Simulation summary

formula, symmetry, case, theory, remark, result
chromium nitride Cr₃N₂, -, "(0001)-cut slab, thickness of about 7 Å, with substitution of the outermost N by O", HSE03, -, N(E) within ~0.2 eV of EF 0.763 states/eV per atom
hafnium tungsten oxide Hf₁₁WO₃, P1, long dopant–dopant distance, PET-MAD-S 1.6 (machine-learned potential), -, pair association energy (negative favors association) -0.029 eV
yttrium platinum phosphide YPt₃P, Pm, "neutral yttrium self-interstitial (Yᵢ), pure-element reservoirs, 30-atom supercell", r2SCAN, -, E_f 0.97 eV
Cl₂PtS₂, C2/m, -, HSE06+D3, -, unit-cell parameter a 13.84 Å; lattice constant b 3.584 Å; c-axis length 4.314 Å; density 5.185 g/cm3; average nearest-neighbor distance 2.212 Å; conventional unit cell angle β 98.72 degrees
La4RuCu3, Pmm2, "Au substituting for Cu (next to 7 La and 2 Ru), 1 in 12", PBEsol, -, substitutional energy -1.22 eV
Ti-Mo-Bi compound Ti₄MoBi, C2/m, -, PET-MAD-S 1.6 (machine-learned potential), -, lowest zone-center optical phonon frequency (negative if imaginary) 107.0 cm⁻¹
Hf2ZrCo3, P4/mmm, "(110) surface, 8.8 Å film", HSE06, doubtful: it includes the strain energy of another functional's geometry, surface energy γ 2.32 J m-2
V-Mo-Pt compound V₄MoPt₅, P4/mmm, -, MACE-MPA-0 (machine-learned potential), -, "C44 151.8 GPa; ν_VRH 0.283; longitudinal wave speed cL in a polycrystal 5.349 km s⁻¹; speed of sound (shear waves, polycrystal) 2.942 km s⁻¹; Debye temperature ΘD from the average sound velocity 400.3 K"
Mn₃Ni₂Re₃Si₈Y₄, I-42m, -, vdW-DF2, -, N(E) within ~0.4 eV of EF 0.724 states/eV per atom; DOS spin polarization near EF -4.59 %; largest local magnetic moment (spin contribution) 2.264 μ_B
lanthanum palladium gold antimonide La₂Pd₃AuSb₄, C222, "arsenic atom occupying an antimony lattice site (As(Sb)) (site 2 of 3), substituted fraction x = 1/12", HSE06, -, N(E) within ~0.4 eV of EF 0.296 states/eV per atom
Nb-Rh compound Nb₂Rh, I4/mcm, "(101) surface, film 10.0 angstroms in thickness", HISS, doubtful: it includes the strain energy of another functional's geometry, surface energy γ 2.68 J m-2
La4Zn2O, I4/mmm, "(001) surface, 7.3 Å film", HSE06, doubtful: it includes the strain energy of another functional's geometry, surface energy γ 0.66 J m-2